Relaxed structures from a DFT study of B on Mg's site in Mg3CdTe4 (P-43m)

They can include metastable forms and reference structures, such as a clean host or a free molecule. Learned potentials proposed many of the starting structures, and made any amorphous part.

A periodic cell (BCd6Mg17Te24, charge +1), relaxed in r2SCAN+rVV10:
48
Lattice="6.4584 -6.4584 6.4584 6.4584 -6.4584 -6.4584 6.4584 12.9167 0" pbc="T T T"
Cd 6.397 -6.38 -6.36
Te 11.325 -1.659 -4.805
Te 8.068 1.649 -4.781
Te 11.309 4.8 -4.778
Te 7.831 -4.582 -4.549
Mg 9.63 -0.081 -3.278
Mg 9.751 6.536 -3.277
Mg 9.616 -6.417 -3.153
B 6.459 -3.233 -3.205
Mg 12.966 3.159 -3.224
Te 5.093 -4.576 -1.86
Te 7.832 -1.892 -1.866
Te 14.568 -1.659 -1.661
Te 11.249 1.56 -1.679
Te 8.13 4.896 -1.68
Te 11.329 -4.917 -1.573
Te 1.593 -1.55 -1.574
Te 4.775 1.693 -1.578
Te 14.61 4.754 -1.573
Cd 6.523 -6.405 -0.081
Mg 9.63 -3.311 -0.072
Mg 3.288 -3.157 -0.072
Cd 6.401 -0.068 -0.087
Mg 9.686 3.225 -0.063
Mg 16.147 -3.232 0.013
Cd 12.921 -0.02 -0.028
Cd 6.458 6.473 -0.028
Mg 9.77 -9.751 0.098
Cd 12.989 -6.549 0.093
Mg 3.155 3.283 0.094
Te 11.215 -1.656 1.545
Te 8.087 1.566 1.526
Te 11.288 4.885 1.523
Te 8.162 8.107 1.547
Te 8.14 -4.883 1.662
Te 4.78 -1.58 1.658
Te 14.512 1.653 1.656
Te 11.554 -8.34 1.91
Mg 6.458 -3.233 3.21
Mg 12.872 -3.163 3.231
Mg 9.694 0.008 3.189
Mg 6.495 3.138 3.222
Mg 12.882 3.315 3.222
Mg 9.686 6.445 3.19
Mg 9.765 -6.506 3.304
Te 8.1 -1.644 4.808
Te 11.27 1.653 4.8
Te 11.282 8.09 4.813

A periodic cell (BCd6Mg17Te24, charge -1), relaxed in r2SCAN+rVV10:
48
Lattice="6.4584 -6.4584 6.4584 6.4584 -6.4584 -6.4584 6.4584 12.9167 0" pbc="T T T"
Te 8.009 -4.76 -4.755
Te 11.265 -1.639 -4.84
Te 8.093 1.625 -4.837
Te 11.301 4.818 -4.836
Mg 9.655 -6.434 -3.282
B 6.461 -3.233 -3.224
Mg 9.646 -0.042 -3.202
Mg 12.934 3.226 -3.232
Mg 9.742 6.477 -3.205
Te 4.897 -4.773 -1.71
Te 8.033 -1.708 -1.703
Te 14.561 -1.642 -1.654
Te 11.283 1.627 -1.654
Te 8.104 4.811 -1.652
Te 8.123 11.248 -1.651
Te 8.127 -8.116 -1.638
Te 11.289 -4.837 -1.649
Te 4.827 1.623 -1.638
Cd 6.458 -6.423 -0.062
Mg 9.661 -3.212 -0.05
Mg 9.752 -9.672 0.027
Cd 12.881 -6.508 0.014
Mg 3.286 -3.282 -0.039
Mg 16.15 -3.234 0.004
Cd 0.087 0 0.017
Cd 6.499 -0.047 -0.046
Cd 12.927 0.006 -0.012
Mg 3.189 3.16 0.028
Mg 9.701 3.225 -0.006
Cd 6.459 6.436 -0.013
Te 8.124 -4.84 1.629
Te 4.829 -1.645 1.628
Te 11.285 -1.635 1.618
Te 8.097 1.636 1.621
Te 14.573 1.618 1.628
Te 11.309 4.823 1.614
Te 8.096 8.079 1.621
Te 11.375 -8.18 1.698
Mg 9.745 -6.514 3.186
Mg 6.473 -3.247 3.216
Mg 12.912 -3.241 3.219
Mg 9.684 -0.01 3.218
Mg 6.45 3.222 3.213
Mg 12.933 3.219 3.213
Mg 9.707 6.451 3.212
Te 8.107 -1.649 4.821
Te 11.283 1.631 4.809
Te 11.305 8.064 4.821

A periodic cell (BCd6Mg17Te24, net moment 1 μB), relaxed in r2SCAN+rVV10 with forces of up to 0.11 eV/Å left:
48
Lattice="6.4584 -6.4584 6.4584 6.4584 -6.4584 -6.4584 6.4584 12.9167 0" pbc="T T T"
Cd 6.47 -6.393 -6.379
Te 11.294 -1.651 -4.812
Te 8.074 1.63 -4.797
Te 11.304 4.82 -4.796
Te 7.881 -4.632 -4.611
Mg 9.619 -6.404 -3.221
B 6.456 -3.229 -3.214
Mg 9.619 -0.083 -3.226
Mg 12.951 3.194 -3.227
Mg 9.759 6.538 -3.23
Te 5.037 -4.626 -1.82
Te 7.886 -1.84 -1.818
Te 14.565 -1.649 -1.653
Te 11.26 1.587 -1.665
Te 8.119 4.867 -1.67
Te 8.137 -8.129 -1.604
Te 11.305 -4.885 -1.597
Te 1.624 -1.591 -1.604
Te 4.786 1.661 -1.598
Cd 6.484 -6.394 -0.084
Mg 9.622 -3.259 -0.074
Mg 3.301 -3.211 -0.074
Cd 6.444 -0.074 -0.082
Mg 16.146 -3.232 0.022
Cd 12.923 -0.006 -0.012
Mg 9.687 3.226 -0.035
Cd 6.457 6.459 -0.012
Mg 9.768 -9.691 0.077
Cd 12.921 -6.545 0.078
Mg 3.155 3.221 0.084
Te 4.795 -1.604 1.646
Te 11.235 -1.648 1.576
Te 8.082 1.59 1.568
Te 14.542 1.649 1.644
Te 11.294 4.866 1.561
Te 8.14 8.103 1.577
Te 8.126 -4.861 1.651
Te 11.493 -8.292 1.845
Mg 9.763 -6.516 3.24
Mg 6.459 -3.233 3.217
Mg 12.883 -3.2 3.23
Mg 9.683 -0.001 3.209
Mg 6.471 3.173 3.226
Mg 12.904 3.281 3.221
Mg 9.697 6.457 3.208
Te 4.832 -4.827 4.829
Te 8.098 -1.647 4.825
Te 11.274 1.646 4.809

A periodic cell (BCd6Mg17Te24, charge -1), relaxed in r2SCAN+rVV10 with forces of up to 0.11 eV/Å left:
48
Lattice="6.4584 -6.4584 6.4584 6.4584 -6.4584 -6.4584 6.4584 12.9167 0" pbc="T T T"
Te 11.257 -1.623 -4.836
Te 8.03 1.644 -4.765
Te 11.371 4.759 -4.838
Te 7.67 -4.726 -4.669
B 5.377 -4.15 -4.096
Mg 10.103 6.899 -3.581
Mg 9.494 -6.438 -3.161
Mg 12.863 -3.271 -3.235
Mg 9.636 -0.029 -3.161
Mg 13.045 3.241 -3.174
Mg 6.471 3.313 -3.122
Te 8.263 4.999 -1.799
Te 5.152 -4.607 -1.738
Te 8.043 -1.722 -1.721
Te 14.543 -1.66 -1.658
Te 11.285 1.66 -1.67
Te 11.236 -4.871 -1.596
Te 8.323 -8.298 -1.476
Te 4.778 1.707 -1.514
Cd 6.651 -6.511 -0.116
Mg 3.326 -3.228 -0.067
Cd 6.545 -0.061 -0.083
Cd 12.849 -0.045 -0.056
Mg 9.659 3.309 -0.088
Cd 6.511 6.387 -0.092
Cd 6.532 12.823 -0.069
Cd 12.915 -6.515 0.04
Mg 9.635 -3.157 -0.027
Mg 16.105 -3.238 0.062
Mg 3.048 3.234 0.125
Mg 10.135 -10.083 0.498
Te 11.291 4.905 1.533
Te 4.755 -1.53 1.635
Te 14.388 1.617 1.631
Te 8.092 1.679 1.584
Te 8.12 8.1 1.551
Te 8.141 -4.843 1.654
Te 11.261 -1.638 1.659
Te 11.558 -8.212 1.939
Mg 6.405 -3.217 3.172
Mg 9.67 0.045 3.205
Mg 12.825 3.269 3.201
Mg 9.665 6.46 3.183
Mg 9.78 -6.457 3.268
Te 8.152 -8.154 4.747
Te 8.064 -1.636 4.791
Te 11.324 8.02 4.783
Te 11.246 1.651 4.852

A periodic cell (BCd6Mg17Te24, charge -1), relaxed in r2SCAN+rVV10 with forces of up to 0.17 eV/Å left:
48
Lattice="6.4584 -6.4584 6.4584 6.4584 -6.4584 -6.4584 6.4584 12.9167 0" pbc="T T T"
Te 11.242 -1.585 -4.805
Te 8.069 1.699 -4.774
Te 11.35 4.824 -4.814
Te 7.728 -4.67 -4.637
B 5.456 -4.086 -4.164
Mg 9.798 6.603 -3.315
Mg 12.865 -3.233 -3.222
Mg 6.422 3.284 -3.153
Mg 13.045 3.296 -3.176
Mg 9.51 -6.43 -3.139
Mg 9.611 -0.001 -3.137
Te 5.042 -4.654 -1.864
Te 8.025 -1.709 -1.704
Te 14.548 -1.615 -1.66
Te 11.291 1.689 -1.67
Te 8.146 4.914 -1.675
Te 11.24 -4.831 -1.593
Te 8.31 -8.269 -1.461
Te 4.751 1.725 -1.51
Cd 6.622 -6.434 -0.19
Mg 3.337 -3.189 -0.1
Cd 6.527 -0.034 -0.085
Mg 16.131 -3.18 0.049
Mg 9.643 -3.121 -0.022
Cd 0.062 -0.001 -0.027
Cd 12.871 0.012 -0.044
Mg 9.688 3.281 -0.019
Cd 6.451 6.472 -0.029
Cd 12.918 -6.455 0.05
Mg 3.059 3.277 0.124
Mg 10.265 -10.149 0.593
Te 11.309 4.947 1.523
Te 8.131 8.151 1.547
Te 8.122 -4.807 1.622
Te 4.755 -1.512 1.628
Te 8.075 1.683 1.613
Te 11.272 -1.595 1.656
Te 14.436 1.627 1.665
Te 11.583 -8.109 1.95
Mg 9.753 -6.424 3.245
Mg 6.421 -3.181 3.161
Mg 9.668 0.059 3.223
Mg 12.855 3.317 3.189
Mg 9.675 6.491 3.175
Te 8.127 -8.089 4.773
Te 4.874 -4.853 4.763
Te 8.058 -1.601 4.802
Te 11.251 1.699 4.831

A periodic cell (BCd12Mg35Te48, charge +1), relaxed in r2SCAN+rVV10:
96
Lattice="6.4584 12.9167 6.4584 6.4584 6.4584 -12.9167 -6.4584 12.9167 -6.4584" pbc="T T T"
Te 1.376 21.256 -17.47
Mg 3.248 12.893 -16.108
Mg 3.156 19.429 -16.07
Te 4.763 27.399 -14.55
Te 4.864 14.487 -14.48
Te 1.637 17.698 -14.535
Cd 0.062 19.435 -12.972
Mg 3.171 22.554 -12.97
Cd 0.009 12.902 -12.888
Mg 3.25 16.109 -12.877
Mg -3.208 16.158 -12.933
Cd 6.454 25.82 -12.905
Cd 6.396 6.537 -12.821
Mg 3.301 9.65 -12.821
Cd 6.523 12.853 -12.83
Te -1.591 17.787 -11.342
Te 4.827 17.751 -11.274
Te 1.635 21.02 -11.259
Te 4.782 24.159 -11.327
Te 8.097 27.435 -11.251
Te 1.681 14.488 -11.226
Te 8.105 14.565 -11.249
Te 5.095 11.049 -11.011
Mg 3.304 6.532 -9.724
Mg -0.031 9.707 -9.661
B 6.46 9.687 -9.667
Mg 9.627 12.841 -9.713
Mg -0.012 16.137 -9.674
Mg 6.473 16.183 -9.673
Mg 3.241 19.375 -9.663
Mg 9.694 19.385 -9.676
Mg 0.005 22.609 -9.652
Mg 6.469 22.622 -9.67
Mg 3.229 25.805 -9.7
Mg 6.454 29.022 -9.674
Mg -3.26 12.933 -9.64
Mg 3.292 12.855 -9.611
Te 5.092 8.342 -8.318
Te 7.829 11.034 -8.319
Te 1.603 11.3 -8.062
Te 4.832 14.578 -8.093
Te 1.626 17.743 -8.081
Te 8.104 17.763 -8.068
Te 4.823 21.034 -8.077
Te 1.639 24.203 -8.076
Te 4.825 27.432 -8.087
Te -1.705 14.591 -8.016
Te 8.15 24.17 -8.012
Cd 0.02 6.478 -6.474
Mg 3.294 9.75 -6.514
Cd 6.411 12.859 -6.518
Mg 9.675 16.123 -6.46
Mg -3.255 9.702 -6.413
Cd -0.039 12.943 -6.412
Mg -3.301 16.204 -6.369
Mg 3.227 16.166 -6.432
Cd 0.015 19.401 -6.439
Cd 6.449 19.389 -6.447
Mg 3.223 22.614 -6.427
Te 1.69 8.133 -4.882
Te 8.082 14.479 -4.877
Te -1.698 11.33 -4.764
Te 4.834 11.281 -4.802
Te 1.647 14.55 -4.809
Te -1.615 17.736 -4.801
Te 11.279 17.715 -4.802
Te 4.835 17.751 -4.801
Te 1.622 21.037 -4.775
Te 8.083 21.034 -4.789
Te 4.8 24.223 -4.786
Mg 3.255 6.479 -3.257
Mg 0.016 3.246 -3.242
Mg -0.002 9.676 -3.222
Mg 3.241 12.933 -3.201
Mg 0.031 16.149 -3.209
Mg 6.512 16.153 -3.246
Mg 3.233 19.389 -3.208
Mg -0.026 22.614 -3.161
Te 8.165 17.804 -1.662
Te 1.654 4.836 -1.643
Te 4.82 8.093 -1.619
Te 1.638 11.279 -1.629
Te -1.623 14.554 -1.633
Te 4.857 14.581 -1.636
Te 1.65 17.744 -1.617
Te 4.804 21.038 -1.603
Te 1.587 24.263 -1.53
Mg 3.246 9.703 0.014
Cd 0.022 12.919 0.02
Cd 6.468 12.933 0.013
Mg 3.253 16.155 0.011
Te 1.648 14.569 1.649
Te 8.114 14.575 1.636
Te 4.851 17.762 1.631
Te 4.838 11.293 1.657
Te 4.836 14.585 4.83

A periodic cell (BCd12Mg35Te48, charge -1), relaxed in r2SCAN+rVV10:
96
Lattice="6.4584 12.9167 6.4584 6.4584 6.4584 -12.9167 -6.4584 12.9167 -6.4584" pbc="T T T"
Te 1.269 21.149 -17.593
Mg 3.07 19.479 -16.119
Te 4.85 14.519 -14.52
Te 1.629 17.709 -14.539
Te 4.773 21.02 -14.53
Cd 0.039 19.471 -13.008
Mg 3.235 16.117 -12.89
Mg -3.177 16.15 -12.944
Cd 6.435 19.391 -12.915
Mg 3.224 22.719 -12.904
Cd 6.465 25.842 -12.881
Cd 6.483 12.886 -12.842
Mg 3.784 9.222 -12.342
Te 4.82 17.738 -11.268
Te -1.59 17.797 -11.338
Te 1.654 21.036 -11.281
Te 8.087 21.017 -11.275
Te 1.656 14.513 -11.237
Te 4.902 24.18 -11.206
Te 8.133 27.422 -11.214
Te 5.125 11.246 -10.966
B 5.42 8.772 -10.639
Mg 3.322 6.549 -9.765
Mg -0.049 9.718 -9.669
Mg -3.213 12.947 -9.683
Mg -0.022 16.141 -9.687
Mg 6.45 16.126 -9.671
Mg 3.217 19.378 -9.681
Mg 9.674 19.355 -9.699
Mg 3.268 25.831 -9.675
Mg 6.452 29.036 -9.692
Mg 3.284 12.877 -9.637
Mg 9.623 12.857 -9.561
Mg 6.596 22.663 -9.557
Mg 9.681 25.728 -9.585
Te 4.982 8.255 -8.327
Te 8.031 11.144 -8.154
Te 1.592 11.307 -8.072
Te 1.622 17.729 -8.083
Te 8.091 17.73 -8.077
Te 4.83 21.029 -8.108
Te 1.643 24.194 -8.096
Te 4.891 27.417 -8.057
Te 4.846 14.547 -8.035
Te -1.715 14.617 -8.017
Te 8.351 23.999 -7.873
Mg 3.312 9.732 -6.554
Cd 0.064 6.457 -6.49
Cd 6.59 12.851 -6.517
Cd 6.424 19.361 -6.473
Cd 6.611 25.728 -6.519
Mg -3.222 9.666 -6.397
Cd -0.047 12.944 -6.426
Mg 3.227 16.137 -6.436
Mg 9.696 16.127 -6.444
Mg -3.4 16.168 -6.35
Cd -0.039 19.343 -6.437
Mg 3.239 22.605 -6.447
Te 1.682 8.15 -4.88
Te 4.846 11.299 -4.839
Te -1.713 11.353 -4.761
Te 8.113 14.542 -4.798
Te 1.621 14.553 -4.795
Te -1.692 17.733 -4.792
Te 4.818 17.733 -4.799
Te 11.313 17.72 -4.849
Te 1.63 20.989 -4.829
Te 7.98 20.979 -4.768
Te 4.831 24.239 -4.839
Mg 3.241 6.476 -3.264
Mg -0.016 9.694 -3.237
Mg 6.452 9.686 -3.235
Mg 3.24 12.904 -3.23
Mg -0.041 16.142 -3.208
Mg 6.501 16.167 -3.214
Mg 3.222 19.372 -3.208
Mg 0.01 22.598 -3.227
Te 1.627 4.85 -1.658
Te 8.184 17.773 -1.672
Te 4.817 8.091 -1.63
Te 1.624 11.286 -1.629
Te 4.831 14.564 -1.642
Te 1.621 17.732 -1.625
Te -1.615 21.006 -1.624
Te 4.816 21.005 -1.604
Te 1.694 24.161 -1.644
Mg 3.226 9.691 0.014
Cd 6.481 12.934 -0.01
Mg 3.234 16.145 0.008
Cd 0.053 25.804 -0.043
Te 4.848 11.286 1.625
Te 8.122 14.579 1.619
Te 4.849 17.763 1.608
Te 1.677 8.101 1.678
Mg 6.46 16.16 3.207
Te 4.871 14.503 4.759

A periodic cell (BCd12Mg35Te48, net moment 1 μB), relaxed in r2SCAN+rVV10:
96
Lattice="6.4584 12.9167 6.4584 6.4584 6.4584 -12.9167 -6.4584 12.9167 -6.4584" pbc="T T T"
Te 1.433 21.199 -17.542
Mg 3.155 19.432 -16.145
Te 1.631 17.723 -14.556
Te 4.78 27.418 -14.558
Te 4.851 14.509 -14.517
Cd 0.008 19.442 -12.995
Mg 3.158 22.596 -12.99
Cd 0.01 12.91 -12.91
Mg 3.237 16.128 -12.912
Mg -3.21 16.157 -12.936
Cd 6.448 25.824 -12.916
Cd 6.466 6.528 -12.84
Mg 3.31 9.693 -12.84
Cd 6.465 12.844 -12.843
Te 1.668 14.51 -11.26
Te 8.095 14.548 -11.264
Te 4.825 17.747 -11.285
Te -1.605 17.77 -11.331
Te 1.631 21.016 -11.286
Te 4.792 24.17 -11.327
Te 8.09 27.447 -11.272
Te 5.036 11.097 -11.074
Mg 3.307 6.532 -9.691
Mg -0.009 9.699 -9.68
B 6.456 9.681 -9.68
Mg 9.616 12.839 -9.681
Mg -3.245 12.929 -9.666
Mg 3.298 12.855 -9.681
Mg -0.009 16.139 -9.694
Mg 6.469 16.164 -9.685
Mg 3.23 19.38 -9.685
Mg 6.462 22.62 -9.686
Mg 3.228 25.818 -9.708
Mg 6.453 29.048 -9.692
Te 5.028 8.288 -8.28
Te 7.878 11.087 -8.285
Te 1.63 11.293 -8.088
Te -1.681 14.581 -8.055
Te 4.831 14.559 -8.103
Te 1.629 17.742 -8.089
Te 8.103 17.754 -8.082
Te 4.824 21.023 -8.088
Te 1.637 24.199 -8.09
Te 4.827 27.446 -8.104
Te 8.132 24.178 -8.049
Cd 0.023 6.471 -6.476
Mg 3.299 9.698 -6.528
Cd -0.02 12.928 -6.451
Cd 6.458 12.853 -6.531
Mg 9.689 16.137 -6.459
Mg 3.234 16.152 -6.455
Cd 6.467 19.391 -6.452
Mg -3.243 9.697 -6.437
Mg -3.306 16.145 -6.382
Cd -0.005 19.378 -6.444
Mg 3.225 22.61 -6.443
Te 1.672 8.119 -4.871
Te 8.089 14.509 -4.868
Te -1.67 11.314 -4.798
Te 4.83 11.28 -4.826
Te 1.643 14.549 -4.823
Te -1.64 17.729 -4.811
Te 4.833 17.75 -4.818
Te 11.284 17.737 -4.82
Te 1.625 21.021 -4.801
Te 8.103 21.029 -4.809
Te 4.812 24.214 -4.807
Mg 3.24 6.462 -3.254
Mg 0.012 3.239 -3.235
Mg -3.217 6.444 -3.216
Mg -0.001 9.679 -3.236
Mg 6.457 9.687 -3.221
Mg 3.239 12.919 -3.224
Mg 0.012 16.144 -3.226
Mg 6.497 16.149 -3.246
Mg 3.233 19.383 -3.22
Mg -0.019 22.604 -3.19
Te 8.142 17.781 -1.663
Te 1.647 4.828 -1.639
Te 4.82 8.091 -1.631
Te 1.638 11.281 -1.632
Te -1.641 14.552 -1.647
Te 4.842 14.568 -1.639
Te 1.641 17.741 -1.631
Te 4.816 21.029 -1.622
Te 1.611 24.232 -1.587
Mg 3.231 9.685 0.01
Cd 0.005 12.925 0
Cd 6.467 12.925 0.004
Mg 3.244 16.153 0.002
Te 4.832 11.287 1.641
Te 1.645 14.56 1.638
Te 8.107 14.569 1.625
Te 4.848 17.754 1.621
Mg 3.241 12.928 3.239
Te 4.84 14.57 4.831

A periodic cell (BCd6Mg17Te24, charge +1), relaxed in HSE06 with forces of up to 0.12 eV/Å left:
48
Lattice="6.4584 -6.4584 6.4584 6.4584 -6.4584 -6.4584 6.4584 12.9167 0" pbc="T T T"
Cd 6.397 -6.38 -6.36
Te 11.325 -1.659 -4.805
Te 8.068 1.649 -4.781
Te 11.309 4.8 -4.778
Te 7.831 -4.582 -4.549
Mg 9.63 -0.081 -3.278
Mg 9.751 6.536 -3.277
Mg 9.616 -6.417 -3.153
B 6.459 -3.233 -3.205
Mg 12.966 3.159 -3.224
Te 5.093 -4.576 -1.86
Te 7.832 -1.892 -1.866
Te 14.568 -1.659 -1.661
Te 11.249 1.56 -1.679
Te 8.13 4.896 -1.68
Te 11.329 -4.917 -1.573
Te 1.593 -1.55 -1.574
Te 4.775 1.693 -1.578
Te 14.61 4.754 -1.573
Cd 6.523 -6.405 -0.081
Mg 9.63 -3.311 -0.072
Mg 3.288 -3.157 -0.072
Cd 6.401 -0.068 -0.087
Mg 9.686 3.225 -0.063
Mg 16.147 -3.232 0.013
Cd 12.921 -0.02 -0.028
Cd 6.458 6.473 -0.028
Mg 9.77 -9.751 0.098
Cd 12.989 -6.549 0.093
Mg 3.155 3.283 0.094
Te 11.215 -1.656 1.545
Te 8.087 1.566 1.526
Te 11.288 4.885 1.523
Te 8.162 8.107 1.547
Te 8.14 -4.883 1.662
Te 4.78 -1.58 1.658
Te 14.512 1.653 1.656
Te 11.554 -8.34 1.91
Mg 6.458 -3.233 3.21
Mg 12.872 -3.163 3.231
Mg 9.694 0.008 3.189
Mg 6.495 3.138 3.222
Mg 12.882 3.315 3.222
Mg 9.686 6.445 3.19
Mg 9.765 -6.506 3.304
Te 8.1 -1.644 4.808
Te 11.27 1.653 4.8
Te 11.282 8.09 4.813

A periodic cell (BCd6Mg17Te24, charge -1), relaxed in HSE06 with forces of up to 0.12 eV/Å left:
48
Lattice="6.4584 -6.4584 6.4584 6.4584 -6.4584 -6.4584 6.4584 12.9167 0" pbc="T T T"
Te 11.242 -1.585 -4.805
Te 8.069 1.699 -4.774
Te 11.35 4.824 -4.814
Te 7.728 -4.67 -4.637
B 5.456 -4.086 -4.164
Mg 9.798 6.603 -3.315
Mg 12.865 -3.233 -3.222
Mg 6.422 3.284 -3.153
Mg 13.045 3.296 -3.176
Mg 9.51 -6.43 -3.139
Mg 9.611 -0.001 -3.137
Te 5.042 -4.654 -1.864
Te 8.025 -1.709 -1.704
Te 14.548 -1.615 -1.66
Te 11.291 1.689 -1.67
Te 8.146 4.914 -1.675
Te 11.24 -4.831 -1.593
Te 8.31 -8.269 -1.461
Te 4.751 1.725 -1.51
Cd 6.622 -6.434 -0.19
Mg 3.337 -3.189 -0.1
Cd 6.527 -0.034 -0.085
Mg 16.131 -3.18 0.049
Mg 9.643 -3.121 -0.022
Cd 0.062 -0.001 -0.027
Cd 12.871 0.012 -0.044
Mg 9.688 3.281 -0.019
Cd 6.451 6.472 -0.029
Cd 12.918 -6.455 0.05
Mg 3.059 3.277 0.124
Mg 10.265 -10.149 0.593
Te 11.309 4.947 1.523
Te 8.131 8.151 1.547
Te 8.122 -4.807 1.622
Te 4.755 -1.512 1.628
Te 8.075 1.683 1.613
Te 11.272 -1.595 1.656
Te 14.436 1.627 1.665
Te 11.583 -8.109 1.95
Mg 9.753 -6.424 3.245
Mg 6.421 -3.181 3.161
Mg 9.668 0.059 3.223
Mg 12.855 3.317 3.189
Mg 9.675 6.491 3.175
Te 8.127 -8.089 4.773
Te 4.874 -4.853 4.763
Te 8.058 -1.601 4.802
Te 11.251 1.699 4.831

A periodic cell (BCd6Mg17Te24, net moment 1 μB), relaxed in HSE06:
48
Lattice="6.4584 -6.4584 6.4584 6.4584 -6.4584 -6.4584 6.4584 12.9167 0" pbc="T T T"
Cd 6.475 -6.402 -6.383
Te 11.286 -1.641 -4.821
Te 8.065 1.636 -4.8
Te 11.308 4.813 -4.803
Te 7.893 -4.64 -4.617
Mg 9.62 -6.411 -3.222
B 6.465 -3.237 -3.212
Mg 9.609 -0.078 -3.233
Mg 12.951 3.183 -3.23
Mg 9.769 6.528 -3.231
Te 5.044 -4.641 -1.812
Te 7.885 -1.836 -1.815
Te 14.558 -1.649 -1.651
Te 11.256 1.581 -1.665
Te 8.123 4.865 -1.667
Te 8.134 -8.133 -1.609
Te 11.29 -4.865 -1.611
Te 1.635 -1.596 -1.602
Te 4.783 1.664 -1.602
Cd 6.49 -6.409 -0.074
Mg 9.618 -3.252 -0.069
Mg 3.311 -3.218 -0.07
Cd 6.432 -0.069 -0.082
Mg 16.143 -3.233 0.017
Cd 12.922 -0.007 -0.009
Mg 9.691 3.225 -0.032
Cd 6.463 6.462 -0.016
Mg 9.77 -9.687 0.074
Cd 12.901 -6.52 0.067
Mg 3.15 3.231 0.076
Te 8.123 -4.859 1.646
Te 4.799 -1.608 1.648
Te 11.234 -1.647 1.579
Te 8.076 1.592 1.563
Te 14.554 1.64 1.641
Te 11.304 4.855 1.571
Te 8.148 8.096 1.578
Te 11.48 -8.274 1.828
Mg 9.76 -6.514 3.233
Mg 6.462 -3.232 3.22
Mg 12.882 -3.195 3.235
Mg 9.678 0.003 3.206
Mg 6.463 3.186 3.214
Mg 12.92 3.27 3.225
Mg 9.705 6.451 3.212
Te 4.838 -4.831 4.832
Te 8.086 -1.632 4.828
Te 11.277 1.645 4.809

A periodic cell (BCd6Mg17Te24, charge +1), relaxed in DD-RSH-CAM with forces of up to 0.13 eV/Å left:
48
Lattice="6.4584 -6.4584 6.4584 6.4584 -6.4584 -6.4584 6.4584 12.9167 0" pbc="T T T"
Cd 6.397 -6.38 -6.361
Te 11.321 -1.663 -4.799
Te 8.072 1.654 -4.775
Te 11.306 4.797 -4.778
Te 7.834 -4.578 -4.549
Mg 9.63 -0.081 -3.277
Mg 9.753 6.537 -3.277
Mg 9.614 -6.417 -3.154
B 6.459 -3.235 -3.207
Mg 12.966 3.161 -3.226
Te 5.088 -4.569 -1.862
Te 7.834 -1.898 -1.871
Te 14.575 -1.662 -1.664
Te 11.248 1.566 -1.684
Te 8.137 4.892 -1.682
Te 11.322 -4.913 -1.575
Te 1.599 -1.556 -1.575
Te 4.768 1.697 -1.58
Te 14.615 4.748 -1.574
Cd 6.523 -6.405 -0.083
Mg 9.63 -3.31 -0.072
Mg 3.288 -3.157 -0.069
Cd 6.402 -0.067 -0.088
Mg 9.686 3.224 -0.063
Mg 16.147 -3.233 0.013
Cd 12.921 -0.022 -0.029
Cd 6.458 6.471 -0.029
Mg 9.77 -9.751 0.101
Cd 12.99 -6.547 0.092
Mg 3.155 3.284 0.094
Te 8.091 1.571 1.532
Te 11.285 4.881 1.523
Te 11.211 -1.66 1.551
Te 8.163 8.11 1.551
Te 8.143 -4.879 1.662
Te 4.778 -1.583 1.662
Te 14.513 1.656 1.66
Te 11.553 -8.343 1.914
Mg 6.457 -3.235 3.208
Mg 12.872 -3.163 3.233
Mg 9.694 0.008 3.19
Mg 6.495 3.138 3.224
Mg 12.882 3.317 3.221
Mg 9.688 6.446 3.189
Mg 9.764 -6.506 3.303
Te 4.819 -4.82 4.811
Te 8.101 -1.649 4.802
Te 11.269 1.659 4.795

A periodic cell (BCd6Mg17Te24, charge -1), relaxed in DD-RSH-CAM:
48
Lattice="6.4584 -6.4584 6.4584 6.4584 -6.4584 -6.4584 6.4584 12.9167 0" pbc="T T T"
Te 11.238 -1.588 -4.806
Te 8.068 1.695 -4.774
Te 11.344 4.823 -4.812
Te 7.73 -4.667 -4.639
B 5.45 -4.099 -4.169
Mg 9.795 6.591 -3.306
Mg 12.866 -3.227 -3.223
Mg 6.423 3.28 -3.153
Mg 13.042 3.295 -3.183
Mg 9.512 -6.425 -3.145
Mg 9.617 0.004 -3.138
Te 5.036 -4.654 -1.876
Te 8.031 -1.694 -1.704
Te 14.552 -1.619 -1.66
Te 11.293 1.696 -1.672
Te 8.147 4.904 -1.675
Te 11.239 -4.824 -1.602
Te 8.303 -8.26 -1.486
Te 4.746 1.727 -1.517
Cd 6.622 -6.436 -0.185
Mg 3.339 -3.188 -0.107
Cd 6.523 -0.026 -0.076
Mg 16.131 -3.184 0.05
Mg 9.642 -3.12 -0.023
Cd 0.058 -0.002 -0.029
Cd 12.876 0.011 -0.041
Mg 9.693 3.282 -0.019
Cd 6.455 6.475 -0.025
Cd 12.908 -6.46 0.052
Mg 3.058 3.278 0.123
Mg 10.264 -10.15 0.59
Te 11.309 4.944 1.532
Te 8.123 -4.803 1.63
Te 4.748 -1.521 1.632
Te 8.082 1.693 1.621
Te 8.143 8.156 1.552
Te 11.271 -1.601 1.663
Te 14.446 1.625 1.677
Te 11.576 -8.115 1.958
Mg 9.754 -6.426 3.248
Mg 6.421 -3.179 3.165
Mg 9.669 0.059 3.223
Mg 12.858 3.313 3.191
Mg 9.675 6.49 3.175
Te 8.129 -8.091 4.77
Te 4.87 -4.852 4.756
Te 8.061 -1.601 4.804
Te 11.251 1.699 4.827
